| compound | space group | case | theory | calculated lowest direct bandgap [eV] |
|---|---|---|---|---|
| Li2TaNbO6 | R3 | at 6 GPa | PBE0 | 5.873 |
| ScTeCl | - | two-dimensional crystal | HSEsol | 2.329 |